AlNZr6(11-20) surface in R-3, 8.4 Å thick film; DFT (r2SCAN); work function Φ: 3.5 eV
Al5Rh6Ti(010) surface in Cmmm, 19.0 Å thick film; mBEEF; work function Φ: 5.1 eV
FeMn3, (0001)-oriented film, ~12 Å slab cut parallel to {0001} of the hexagonal parent structure, with Co occupying the outermost Fe sites; DFT (PBEsol); work function Φ: 5.0 eV
HfAu4Ga in Cmmm, (100) surface, 4.9 Å film; HSE12s; work function Φ: 4.7 eV
Br2CdO2Sn2, N atom occupying an O lattice site (N_{O}) in a sheet, 25% N doping; DFT (LDA) (remark: doubtful); work function Φ: 5.9 eV
HfRhGe in P-62m, (10-10) surface, 17.0 Å film; hybrid DFT (HSE06); work function Φ: 3.9 eV
CoNiZr2(010) surface in P2_1/m, 4.0 Å thick film; TASK; work function Φ: 3.5 eV
Ir2La5Zn5(100) surface in C2/m, 17.2 Å thick film; BLYP; work function Φ: 1.5 eV